Calculated properties

Within PBE0-D3(BJ)//ωB97X-D3(BJ), the gas-phase dissociation SnH2(NMe2) → SnH2 + NMe2 (remark: not checked against measurements) is found to have a D_0 of 1.59 eV.